DFT-HSE06 predicts that the (100) surface of MgLaPt [P4/nmm] (6.3 Å film) (remark: doubtful: it includes the strain energy of another functional's geometry) has an E_surf of 0.98 J/m^2.
DFT-HSE06 predicts that the (110) facet of NbRu₅Si₄ [P4/mmm] (4.1 Å film) (remark: doubtful: it includes the strain energy of another functional's geometry) has an E_surf of 2.28 J/m^2.